Simulation summary

crystal  symmetry  method  result
trigonal MgTc₂O₈  P3̄m1  r2SCAN  density 3.25 g/cm3; energy relative to the most stable decomposition products -150 meV atom⁻¹; atomization energy per atom 5.18 eV per atom
tetragonal Ta₂Sb  P4/nmm  r2SCAN+rVV10  density 12.74 g/cm3; atomization energy per atom 6.54 eV per atom; electronic density of states at the Fermi level N(EF) 0.399 per eV per atom
tetragonal Sc₄Co₂GaGe  P4/mmm  r2SCAN  density 5.28 g/cm3; energy relative to the most stable decomposition products 60 meV atom⁻¹; atomization energy per atom 4.59 eV per atom; electronic density of states at the Fermi level N(EF) 0.34 per eV per atom
GdW3(N3)24  P3  r2SCAN+rVV10  density 2.55 g/cm3; energy relative to the most stable decomposition products 714 meV atom⁻¹; atomization energy per atom 4.38 eV per atom